{"compound": "beta-SiC", "system": "complex formed by substitutional B on the C site and substitutional B on the Si site (B_C–B_Si), 3C polytype, charge -1, spin 1/2, about C3v symmetry, nucleus: Si with 4 C at 1.89 to 1.90 Å, 4.66 Å from the atom with the most spin, mean of 3 alike", "method": "HSE06 hybrid DFT", "remark": "the isotropic part lacks core polarization", "isotropic ²⁹Si hyperfine coupling a [MHz]": -26.5, "axial ²⁹Si hyperfine coupling b (A∥ = a + 2b) [MHz]": -3.71}